First-principles data

ωB97M(2) with measured sublimation enthalpies and rev-vdW-DF2's formation energy of the solid run on gas-to-solid reaction forming one TaSi2(s) from TaBr5(g) and 9/2 SiH3CH3(g), with 5/2 SiBr2(g), 27/4 H2(g) and 9/2 CH3(g) as by-products (remark: the same calculation in ωB97M-V missed its lab check) finished: reaction enthalpy at 298 K = 11.55 eV
ωB97M-V//ωB97X-D3(BJ) run on gas-phase dissociative ionization e⁻ + AlCl2(NMe3) → AlCl2⁺ + NMe3 + 2 e⁻ (remark: not checked against measurements) finished: thermochemical threshold energy at 0 K = 9.10 eV